## Ge dangling bond with mixed back-bonding (two Si, one Ge) near SiO2-covered relaxed Si0.5Ge0.5(001), 0.5 Å from interface 2 on the Si0.5Ge0.5 side
TASK results
remark: one site in one model; shallow levels aren't counted
stable charge across the gap of Si0.5Ge0.5: -1 e